tetragonal Heusler FeRh2Sb by r2SCAN → Sb 5p orbital occupancy per atom 3.4, occupied Sb 5p band center relative to the Fermi level -5.26 eV
Sn2Mg2Ba (I4/mmm) by r2SCAN → Ba 5p orbital occupancy per atom 6.0, occupied Ba 5p band center relative to the Fermi level -14.32 eV, Sn 5s orbital occupancy per atom 1.6, occupied Sn 5s band center relative to the Fermi level -7.68 eV, Sn 5p orbital occupancy per atom 4.0, occupied Sn 5p band center relative to the Fermi level -2.33 eV
ScAu8Ga2 (C2/m) by r2SCAN → Sc 3d orbital occupancy per atom 1.9, occupied Sc 3d band center relative to the Fermi level -3.09 eV, Au 5d orbital occupancy per atom 9.7, occupied Au 5d band center relative to the Fermi level -4.90 eV, Ga 4s orbital occupancy per atom 1.4, occupied Ga 4s band center relative to the Fermi level -6.66 eV
InAg3 (I4/mmm) by r2SCAN → Ag 4d orbital occupancy per atom 9.8, occupied Ag 4d band center relative to the Fermi level -5.11 eV, In 5s orbital occupancy per atom 1.4, occupied In 5s band center relative to the Fermi level -5.99 eV, In 5p orbital occupancy per atom 2.6, occupied In 5p band center relative to the Fermi level -3.26 eV
DyPr2K3S6 (C2/m) by r²SCAN+rVV10 → K 3p orbital occupancy per atom 6.0, potassium 3p band centre (filled states only, valence band top at zero) -12.60 eV, Pr 5d orbital occupancy per atom 1.8, Dy 5d orbital occupancy per atom 1.8, S 3p orbital occupancy per atom 4.9, sulfur 3p band centre (filled states only, valence band top at zero) -1.28 eV
Ga2MnSc6 (P-62m) by r2SCAN → Sc 3d orbital occupancy per atom 1.8, occupied Sc 3d band center relative to the Fermi level -1.27 eV, Mn 3d orbital occupancy per atom 5.6, occupied Mn 3d band center relative to the Fermi level -3.03 eV, Ga 4s orbital occupancy per atom 1.3, occupied Ga 4s band center relative to the Fermi level -6.20 eV
C14H12CoN4O2 (C2/c) by r²SCAN+rVV10 → Co 3d orbital occupancy per atom 7.2, cobalt 3d band centre (filled states only, valence band top at zero) -2.10 eV, C 2p orbital occupancy per atom 2.6, carbon 2p band centre (filled states only, valence band top at zero) -5.60 eV, O 2p orbital occupancy per atom 4.6, oxygen 2p band centre (filled states only, valence band top at zero) -4.91 eV
Pb2PdEu (Cmcm) by r2SCAN → Pb 6s orbital occupancy per atom 1.5, occupied Pb 6s band center relative to the Fermi level -8.68 eV, Pb 6p orbital occupancy per atom 2.5, occupied Pb 6p band center relative to the Fermi level -2.56 eV
C14H10N2O4S (P-1) by r²SCAN+rVV10 → N 2p orbital occupancy per atom 2.5, nitrogen 2p band centre (filled states only, valence band top at zero) -6.45 eV, S 3p orbital occupancy per atom 1.5, sulfur 3p band centre (filled states only, valence band top at zero) -7.59 eV
C7H6CuMo2N4O7 (P-1) by r²SCAN+rVV10 → O 2p orbital occupancy per atom 4.8, oxygen 2p band centre (filled states only, valence band top at zero) -2.61 eV, N 2p orbital occupancy per atom 3.2, nitrogen 2p band centre (filled states only, valence band top at zero) -5.28 eV, H 1s orbital occupancy per atom 0.6, hydrogen 1s band centre (filled states only, valence band top at zero) -6.70 eV
C12H16BN6NaS3 (P-1) by r²SCAN+rVV10 → H 1s orbital occupancy per atom 0.7, hydrogen 1s band centre (filled states only, valence band top at zero) -6.65 eV, S 3p orbital occupancy per atom 4.5, sulfur 3p band centre (filled states only, valence band top at zero) -1.84 eV
MoNaFr2Br6 (Fm-3m) by r²SCAN+U+rVV10 → Mo 4d orbital occupancy per atom 4.6, molybdenum 4d band centre (filled states only, valence band top at zero) -2.44 eV, Br 4p orbital occupancy per atom 5.6, bromine 4p band centre (filled states only, valence band top at zero) -1.53 eV
IrTi3N (Cmcm) by r2SCAN → Ti 3d orbital occupancy per atom 2.7, occupied Ti 3d band center relative to the Fermi level -2.33 eV, Ir 5d orbital occupancy per atom 7.9, occupied Ir 5d band center relative to the Fermi level -3.43 eV, N 2p orbital occupancy per atom 4.2, occupied N 2p band center relative to the Fermi level -5.27 eV
Np5NaS8 (I-4) by r2SCAN → Np 6d orbital occupancy per atom 1.9, Np 5f orbital occupancy per atom 4.2, neptunium 5f band centre (filled states only, valence band top at zero) -0.51 eV, S 3p orbital occupancy per atom 4.6, sulfur 3p band centre (filled states only, valence band top at zero) -3.30 eV
Ba2Pd3CuGa4 (P-4m2) by r2SCAN → Ba 5p orbital occupancy per atom 5.9, occupied Ba 5p band center relative to the Fermi level -13.38 eV, Pd 4d orbital occupancy per atom 9.4, occupied Pd 4d band center relative to the Fermi level -3.22 eV, Cu 3d orbital occupancy per atom 9.7, occupied Cu 3d band center relative to the Fermi level -3.10 eV
Ga2GeS4 (Cccm) by r2SCAN → Ge 4s orbital occupancy per atom 1.9, germanium 4s band centre (filled states only, valence band top at zero) -6.42 eV, Ge 4p orbital occupancy per atom 1.6, Ga 4s orbital occupancy per atom 0.9, gallium 4s band centre (filled states only, valence band top at zero) -7.12 eV, Ga 4p orbital occupancy per atom 1.7